Computed values

HSE06 gives monoclinic HfO2, space group P21/c, with Mg on 3.12% and Ta on 6.25% of cation sites (stress-free, one quasi-random Hf29Ta2MgO64 cell) a mean static dielectric constant at fixed strain of 17.5, a lowest principal clamped static permittivity ε^S of 14.7, an intermediate principal static dielectric constant at constant strain of 18.1 and a largest eigenvalue of the static dielectric tensor at fixed strain of 19.8.